DFT results

Na6O2ClBr [Cmmm]; DD-PBE0; calculated smallest valence-to-conduction band gap at the same k-point: 4.822 eV
beta-Ga2Se3 [No. 9]; GLLB-SC; calculated smallest valence-to-conduction band gap at the same k-point: 2.253 eV [experiment: band gap = 1.98 eV (β, 300 K, electrical)]
trigonal Hf3Pt2S7Se3 [No. 156]; HSE06+D3 (remark: doubtful: two programs disagree under rev-vdW-DF2); calculated smallest valence-to-conduction band gap at the same k-point: 1.595 eV
chalcopyrite CdGeP2 [I-42d], +3% biaxial strain in the (001) plane; HSE; calculated smallest valence-to-conduction band gap at the same k-point: 1.452 eV; energy difference ΔE with respect to the unstrained lattice: 11.83 meV atom⁻¹; mean in-plane stress σ∥ (positive = tensile): 2.760 GPa [experiment: unstrained CdGeP2 (chalcopyrite, I-42d): band gap = 1.72 eV (298 K, direct)]
C9H4ClN3S2 [P21/c]; PBEsol0; calculated smallest valence-to-conduction band gap at the same k-point: 3.289 eV
monoclinic Ba2SnTe3 [No. 15], +0.75% biaxial strain in the (001) plane; r2SCAN-L; calculated smallest valence-to-conduction band gap at the same k-point: 2.010 eV
monoclinic ordered Mg0.125Zn0.875O [No. 8]; r²SCAN; calculated smallest valence-to-conduction band gap at the same k-point: 1.531 eV
tetragonal Ba2ZnF6 [No. 139]; HSE; calculated smallest valence-to-conduction band gap at the same k-point: 8.081 eV